DFT results

| crystal | symmetry | method | result |
|---|---|---|---|
| C4H16Cl6N2Ti | Pnnm | r2SCAN+rVV10 | calculated smallest direct band-gap energy Eg,dir 2.54 eV |
| MnPtSbO6 | C2/c | hybrid DFT (HSE06) | calculated smallest direct band-gap energy Eg,dir 1.58 eV; calculated band gap including spin-orbit coupling 1.45 eV |
| Cu2MgSi4O12 | P-1, No. 2 | hybrid DFT (HSE06) | calculated smallest direct band-gap energy Eg,dir 2.76 eV; calculated band gap including spin-orbit coupling 2.62 eV |
| Cs3(SeO4)F | I4/mcm, No. 140 | hybrid DFT (HSE06) | calculated smallest direct band-gap energy Eg,dir 6.23 eV; calculated band gap including spin-orbit coupling 6.20 eV |